Simulation summary

single Mo atom adsorbed on Ru(0001) at a biaxial strain of −1.5% | r2SCAN+rVV10 | d_min(adatom–Ru) at the saddle point of the lowest-energy hopping path: 2.26 angstrom | height above the topmost atom of the clean surface at the saddle point of the lowest-barrier hop: 1.80 angstrom | Bader charge at the transition state for the most favourable hop: 0.51 e | unsigned Hirshfeld spin moment of the adatom in the transition state for the easiest hop: 0.00 μB